When orthorhombic Y$_2$Al(001) in #62 (4.7 Å thick) is calculated with DFT-PBEsol, the workfunction is 3.16 eV.
We ran DFT-PBEsol on the (10-10) surface of HfTiSi in P-62m (18.0 Å film) and found that its workfunction is 3.89 eV.
When orthorhombic Ti$_2$VSi$_2$Ge(100) in #65 (10.6 Å thick) is calculated with DFT (LDA), the workfunction is 4.17 eV.
We ran optB88-vdW on a (100)-oriented slab of CaMg$_2$Cu$_4$ (ca. 8 Å thick, in the ordered crystal's own setting, outermost Cu sites occupied by Ni) (remark: doubtful) and found that its workfunction is 3.61 eV.